Simulation summary

When a neutral vacant molybdenum site (VMo) in TiMoSe4 (P-6m2, no. 187) (24-atom supercell) is calculated with PBE+D3(BJ), the density of states within about 0.4 eV of the Fermi level is 0.597 states/eV per atom.
We ran TPSS on LiSrSb (Pnma) and found that its calculated smallest direct gap is 0.619 eV.
When Pt3ZnS6 (Cmmm, no. 65) is calculated with DFT-PBE, the energy of formation is -0.33 eV/atom.
We ran PET-OMat-S (machine-learned potential) on the (11-20) surface plane of HfZrC2 (R-3m, no. 166) (4.9 Å thin film) and found that its surface energy is 3.33 J/m2.
We ran DFT-PBE on the (001) surface plane of Mg2ZnO3 (Immm, no. 71) (18.1 Å thin film) and found that its surface energy is 1.99 J/m2.
We ran rev-vdW-DF2 on the (110) surface plane of rocksalt NiO (5.7 Å thin film) (remark: doubtful) and found that its work function is 5.26 eV. When NiO (Fm-3m) is measured, the work function is 6.3 eV (photoemission spectroscopy).
When the (11-20) surface plane of β-TeO3 (10.1 Å thin film) is calculated with PBE+D4 (remark: doubtful: it includes the strain energy of another functional's geometry), the surface energy is 1.17 J/m2.
We ran DFT-PBE on the (11-20) surface plane of MgZnO2 (P3m1, no. 156) (9.9 Å thin film) and found that its electron affinity is 3.73 eV.
When a neutral native phosphorus interstitial (P_i) in CaCuP (P63/mmc, no. 194) (24-atom supercell, referenced to the pure elements) is calculated with DFT-PBEsol, the defect formation energy is 1.55 eV.
When Mn2V2O7 (C2/m, no. 12) is calculated with r²SCANh, the net moment is 0.91 μB/atom.
When Zn3Cd5S4Se2Te2 (Cm, no. 8) is calculated with DFT-PBEsol, the volume is 25.5 Å³/atom.
We ran revPBE on the (100) surface plane of PdAu (P4/nmm, no. 129) (4.3 Å thin film) and found that its density of states within about 0.2 eV of the Fermi level is 1.063 states/eV per atom.